Computed values

cyclo-CH2CH2CH2CH2CH2 adsorbed on the Al/Ni-terminated NiAl(110) surface
functional: detailed balance with unit sticking on r2SCAN+rVV10//rev-vdW-DF2
remark: the same calculation in rev-vdW-DF2 missed its lab check on binding energies
lg(k_des/s⁻¹) at T = 200 °C: 11.5
lg(k_des/s⁻¹) at T = 300 °C: 12.1
lg(k_des/s⁻¹) at T = 400 °C: 12.5

Rh(211) with adsorbed CO
functional: detailed balance with unit sticking on rev-vdW-DF2
remark: this method missed its lab check on binding energies
lg(k_des/s⁻¹) at T = 200 °C: -6.7
lg(k_des/s⁻¹) at T = 300 °C: -2.8
lg(k_des/s⁻¹) at T = 400 °C: -0.1

SiH3I adsorbed on the NiSi (010) facet terminated by nickel and silicon (b axis shortest, c axis longest)
functional: detailed balance with unit sticking on r2SCAN+rVV10//rev-vdW-DF2
remark: the same calculation in rev-vdW-DF2 missed its lab check on binding energies; some starts fell apart, so it may be short-lived
lg(k_des/s⁻¹) at T = 200 °C: 2.5
lg(k_des/s⁻¹) at T = 300 °C: 5.0
lg(k_des/s⁻¹) at T = 400 °C: 6.7

Mo((CH3)3CN)2(N(CH3)2)2 adsorbed on Si-terminated Mo5Si3(110)
functional: detailed balance with unit sticking on optB88-vdW//rev-vdW-DF2
remark: the same calculation in rev-vdW-DF2 missed its lab check on binding energies; some starts fell apart, so it may be short-lived
lg(k_des/s⁻¹) at T = 200 °C: -2.0
lg(k_des/s⁻¹) at T = 300 °C: 2.3
lg(k_des/s⁻¹) at T = 400 °C: 5.3

RuO2/RuAl(100) (Al-terminated)
functional: detailed balance with unit sticking on rev-vdW-DF2
remark: this method missed its lab check on binding energies
lg(k_des/s⁻¹) at T = 200 °C: -48.9
lg(k_des/s⁻¹) at T = 300 °C: -37.4
lg(k_des/s⁻¹) at T = 400 °C: -29.3

CH3I adsorbed on Mo(110)
functional: detailed balance with unit sticking on optB88-vdW//rev-vdW-DF2
remark: the same calculation in rev-vdW-DF2 missed its lab check on binding energies
lg(k_des/s⁻¹) at T = 200 °C: 2.1
lg(k_des/s⁻¹) at T = 300 °C: 4.3
lg(k_des/s⁻¹) at T = 400 °C: 5.8

NO adsorbed on the Co/Si-terminated CoSi2(110) surface
functional: detailed balance with unit sticking on rev-vdW-DF2
remark: this method missed its lab check on binding energies
lg(k_des/s⁻¹) at T = 200 °C: -6.2
lg(k_des/s⁻¹) at T = 300 °C: -2.4
lg(k_des/s⁻¹) at T = 400 °C: 0.3

SiF2I2 adsorbed on Si-terminated PtSi(011) (axes b < a < c)
functional: detailed balance with unit sticking on rev-vdW-DF2
remark: this method missed its lab check on binding energies
lg(k_des/s⁻¹) at T = 200 °C: 12.6
lg(k_des/s⁻¹) at T = 300 °C: 13.2
lg(k_des/s⁻¹) at T = 400 °C: 13.7

cyclo[CH(SiI3)CHCHCHCH](ads) on Mo3Si(110), Si-terminated
functional: detailed balance with unit sticking on r2SCAN+rVV10//rev-vdW-DF2
remark: the same calculation in rev-vdW-DF2 missed its lab check on binding energies
lg(k_des/s⁻¹) at T = 200 °C: -5.4
lg(k_des/s⁻¹) at T = 300 °C: -1.3
lg(k_des/s⁻¹) at T = 400 °C: 1.5

HCN adsorbed on Si-terminated MnP-type RhSi(011) (axes b < a < c)
functional: detailed balance with unit sticking on rev-vdW-DF2
remark: this method missed its lab check on binding energies
lg(k_des/s⁻¹) at T = 200 °C: 6.1
lg(k_des/s⁻¹) at T = 300 °C: 8.0
lg(k_des/s⁻¹) at T = 400 °C: 9.2

SiCl3OCH(CH3)2 adsorbed on the (131) surface of C54-phase TiSi2 with mixed Si/Ti termination (lattice parameters a < b < c)
functional: detailed balance with unit sticking on rev-vdW-DF2
remark: this method missed its lab check on binding energies
lg(k_des/s⁻¹) at T = 200 °C: 5.9
lg(k_des/s⁻¹) at T = 300 °C: 7.9
lg(k_des/s⁻¹) at T = 400 °C: 9.4

CH3CHNCH3 adsorbed on Al/Ir-terminated IrAl(110)
functional: detailed balance with unit sticking on r2SCAN+rVV10//rev-vdW-DF2
remark: the same calculation in rev-vdW-DF2 missed its lab check on binding energies
lg(k_des/s⁻¹) at T = 200 °C: 1.7
lg(k_des/s⁻¹) at T = 300 °C: 4.7
lg(k_des/s⁻¹) at T = 400 °C: 6.7